Computed values

## H-terminated Si(001)-(2×1) under +3.0% biaxial strain, reaction H* + H* → H2(g) (recombinative desorption) at neighbouring atoms of two dimers in one row (Si-H and Si-H), surface supercell of 2.51 nm²
RPBE//r²SCAN+rVV10 results
remark: r2SCAN+rVV10 missed its lab check on barriers
activation energy: 2.14 eV
reverse activation energy from the adsorbed products: 0.05 eV
overall energy barrier including desorption (largest rise from any state to a later one): 2.14 eV

## amorphous SiO$_2$ with 4.1 OH/nm², reaction O-H* + SiHCl3 → O-SiHCl2* + HCl (first ligand exchange), surface supercell of 1.45 nm²
ωB97M-V//r²SCAN+rVV10 results
remark: r2SCAN+rVV10 missed its lab check on barriers; one patch of a glass that a learned potential made
E$_a$ (relative to the adsorbed state): 1.03 eV
transition-state energy relative to the separated reactants: 0.35 eV
reverse activation energy from the adsorbed products: 0.99 eV
overall energy barrier including desorption (largest rise from any state to a later one): 1.03 eV